DFT results

With HSE06 hybrid DFT, we obtain for ordered Mg0.5Cd0.5GeAs2 [I-4, tetragonal] (remark: doubtful: it includes the strain energy of another functional's geometry) a mixing energy relative to CdGeAs2 and MgGeAs2 in the I-42d structure of -2.171 meV atom⁻¹.